{"formula": "Ba2CaZn3O3S3", "sg": "R3", "case": "-3% biaxial strain in the (0001) plane", "xc": "r²SCAN", "energy relative to the unstrained cell [meV/atom]": 15.11, "mean in-plane stress, positive in tension [GPa]": -4.194}
{"formula": "Ti2GeO6", "sg": "P-31m", "xc": "r²SCAN", "formation energy [eV per atom]": -2.69}
{"formula": "indium gallium phosphide InGa2P3", "sg": "Cmc2_1, #36", "case": "biaxially strained by -2.4% in the (100) plane", "xc": "GGA-PBEsol", "energy relative to the unstrained cell [meV/atom]": 12.96, "mean in-plane stress, positive in tension [GPa]": -4.005}
{"formula": "Sn2TaS2Se4", "sg": "P3m1, #156", "xc": "HSE06", "calculated band gap [eV]": 0.00}
{"formula": "Sc3Ru2Ni", "sg": "Cmmm", "xc": "GGA-PBEsol", "remark": "without LO-TO splitting", "highest zone-center phonon [cm⁻¹]": 272}
{"formula": "manganese cadmium telluride MnCdTe2", "sg": "P-4m2, #115", "xc": "HSE06", "volume [Å³ per atom]": 34.0}
{"formula": "platinum copper silicide Pt2CuSi", "sg": "P4/mmm, #123", "xc": "PBEsol+SOC", "remark": "doubtful: it includes the strain energy of another functional's geometry", "formation energy [eV per atom]": -0.36}
{"formula": "rubidium sodium iridium chloride Rb2NaIrCl6", "sg": "I4/m, #87", "xc": "HSE06", "remark": "doubtful", "electron effective mass [electron masses]": 0.70}
{"formula": "Ba2Bi2O2Te3", "sg": "C2/m", "xc": "r²SCAN", "lowest optical phonon at the zone centre (negative if imaginary) [cm⁻¹]": 46.51, "mean electronic relative permittivity": 10.20, "long-wavelength refractive index (mean over directions)": 3.194}
{"formula": "intermetallic ZrPdNiSn", "sg": "F-43m, #216", "xc": "RPA@r2SCAN", "formation energy [eV per atom]": -0.65}
{"formula": "potassium sodium zinc hydride KNa2ZnH5", "sg": "Immm, #71", "case": "biaxially strained by -1% in the (001) plane", "xc": "r2SCAN+D3(BJ)-ATM", "volume [Å³ per atom]": 12.4}
{"formula": "titanium tantalum silicide TiTaSi2", "sg": "P2/m, #10", "xc": "r²SCAN", "density [g/cm³]": 7.741, "mean distance to the nearest neighbour [Å]": 2.709, "lattice constant a [Å]": 4.609, "lattice constant b [Å]": 2.849, "lattice constant c [Å]": 4.949, "β of the conventional cell [°]": 109.8}
{"formula": "lithium beryllium tin sulfide Li2BeSnS4", "sg": "I-4, #82", "xc": "r²SCAN", "density [g/cm³]": 2.840, "mean distance to the nearest neighbour [Å]": 2.237, "lattice constant a [Å]": 5.562, "lattice constant c [Å]": 10.20, "mean distance from the S site to its first shell of neighbours [Å]": 2.125}
{"formula": "SnSi3C2Ge2", "sg": "Pmm2, #25", "xc": "HSE06", "formation energy [eV per atom]": 0.44}
{"formula": "intermetallic ScTiIr", "sg": "P-62m, #189", "xc": "GGA-PBEsol", "elastic constant C33 [GPa]": 199.5, "elastic constant C44 [GPa]": 36.30, "Poisson's ratio (Hill average)": 0.392, "longitudinal speed of sound in a polycrystal [km/s]": 4.600, "transverse speed of sound in a polycrystal [km/s]": 1.942, "elastic Debye temperature [K]": 251.1}
{"formula": "AlGa6AsSb6", "sg": "Imm2, #44", "case": "uniaxial [100] strain of +0.5%", "xc": "HSE06", "calculated smallest direct gap [eV]": 0.904, "energy relative to the unstrained cell [meV/atom]": 0.206, "uniaxial stress, positive in tension [GPa]": 0.468}